Calculated properties

| compound | symmetry | theory | share of the positive part of the expansion at 300 K that modes with a negative Grüneisen parameter cancel, by HSE06 [%] |
|---|---|---|---|
| monoclinic Pr2TaNbO8 | C2 | first-order quasi-harmonic phonons in HSE06 (with r2SCAN's k-mesh correction) | 1 |
| trigonal MgCu6Zn5 | P-3m1 | first-order quasi-harmonic phonons in HSE06 (with r2SCAN's k-mesh correction) | 0.00 |
| beta-brass (CuZn) | Pm-3m | first-order quasi-harmonic phonons in HSE06 (with r2SCAN's k-mesh correction) | 0.00 |